Calculated properties

NbMo3C2N2 (space group P-6m2), neutral Nb-on-Mo antisite (next to 3 C and 3 N), 32-atom cell
functional: DFT-r2SCAN
density of states within about 0.4 eV of the Fermi level: 0.255 states/eV per atom

CuNi<sub>3</sub>S<sub>8</sub> (space group R-3)
functional: GAM
remark: doubtful: the cells may be in different spin or electronic states, so their differences needn't come from the stated change
density of states within about 0.4 eV of the Fermi level: 0.643 states/eV per atom

BeCdSSe(11-20) surface (space group P3m1), d<sub>slab</sub> = 13.3 Å
functional: DFT-r2SCAN
ionization energy: 5.43 eV

FMnSe (space group P3m1), 2D sheet, 3-layer slab
functional: DFT-r2SCAN
density of states within about 0.2 eV of the Fermi level: 0.317 states/eV per atom
spin polarisation near the Fermi level: 99.99 %
largest spin moment on one atom: 4.010 μB